Calculations on orthorhombic CuGeNiSiSr2 in Pmm2, no. 25 with LAK yield a theoretical bandgap energy of 0.00 eV. Calculations on a neutral Ti vacancy defect (VTi) in monoclinic Ti2TaMo6 intermetallic in C2/m, no. 12 (supercell of 27 atoms) with DFT-PBEsol yield a DOS near E_F (about ±0.4 eV) of 0.840 states/eV per atom. With DFT (r2SCAN), we obtain for orthorhombic Li3PSe4 in Pmn2_1, no. 31 a polycrystalline shear modulus in the Voigt-Reuss-Hill approximation of 11.33 GPa, a Young's modulus (Voigt–Reuss–Hill average) of 29.92 GPa, a polycrystalline Poisson's ratio ν (Hill average) of 0.321, a polycrystalline longitudinal elastic wave velocity v_l of 3.610 km/s, a polycrystalline transverse sound velocity of 1.855 km/s and a Debye temperature (elastic) of 216.9 K. With hybrid DFT (HSE06), we obtain for monoclinic BGaIn4P6 in Cm, no. 8 a theoretical bandgap energy of 1.07 eV.